Computed values

Compound	Symmetry	Method	Result
Fe2(C2O4)(HPO4)2·4H2O	P2_1/c	r²SCAN+U+rVV10	average Bader volume of Fe 7.7 Å3; average Bader volume of H 1.6 Å3; average Bader volume of C 4.3 Å3; average Bader volume of P 2.8 Å3; average Bader volume of O 15.7 Å3
BaIn2Se4	Fddd	r²SCAN+rVV10	energy separation between the two highest valence bands 0.00 eV